Computed values

crystal, case, theory, remark, "surface reaction energy ΔE, each adsorbate in its own cell [eV]"
the reaction Zn(acac)* → Zn* + acac* on Ru(0001), acac: acetylacetonate, r²SCAN+rVV10//rev-vdW-DF2, this method puts whole depositions too far uphill, -0.04
scission of surface-bound CH3C into surface-bound CH3 and a carbon adatom on Mo(321), -, r²SCAN+rVV10//rev-vdW-DF2, not checked against measurements, -0.35